Simulation summary

TaSnS$_4$ (P2/m), ultrathin sheet, 2 layers
functional: PBE+D3(BJ)
mean nearest-neighbour (NN) spacing: 2.485 angstrom
thickness t measured between outermost atomic centres: 8.578 angstrom
average interlayer spacing: 5.670 angstrom

Cs$_2$FI (R-3m), (11-20) slab, 9.6 Å film
functional: PBE
mean nearest-neighbour (NN) spacing: 3.095 angstrom
vertical distance between the film's topmost and bottommost nuclei: 9.399 angstrom
shortest interatomic contact: 2.822 angstrom

RuCoNi (P3m1), (11-20) surface, 5.2 Å film
functional: PBE
mean nearest-neighbour (NN) spacing: 2.416 angstrom
vertical distance between the film's topmost and bottommost nuclei: 3.686 angstrom
shortest interatomic contact: 2.375 angstrom

rhombohedral Bi, (0001) slab, 15.5 Å film
functional: r²SCAN
mean nearest-neighbour (NN) spacing: 3.073 angstrom
vertical distance between the film's topmost and bottommost nuclei: 14.11 angstrom
shortest interatomic contact: 3.072 angstrom

Ge$_3$C (P-4m2), (100) slab, 9.1 Å film
functional: PBEsol
mean nearest-neighbour (NN) spacing: 2.142 angstrom
vertical distance between the film's topmost and bottommost nuclei: 8.640 angstrom
shortest interatomic contact: 1.925 angstrom

Bi$_3$SbSe$_3$Te$_3$ (Cm), ultrathin sheet, 2 layers
functional: r2SCAN+D3(BJ)
mean nearest-neighbour (NN) spacing: 2.909 angstrom
thickness t measured between outermost atomic centres: 17.48 angstrom
average interlayer spacing: 10.13 angstrom

Hf2Ta3C5 (I4/mmm), (110) surface, 9.1 Å film
functional: PBE
mean nearest-neighbour (NN) spacing: 2.179 angstrom
vertical distance between the film's topmost and bottommost nuclei: 7.018 angstrom
shortest interatomic contact: 2.046 angstrom

trogtalite (CoSe$_2$), (001) slab, 11.7 Å film
functional: PBE
remark: doubtful
mean nearest-neighbour (NN) spacing: 2.380 angstrom
vertical distance between the film's topmost and bottommost nuclei: 10.31 angstrom
shortest interatomic contact: 2.340 angstrom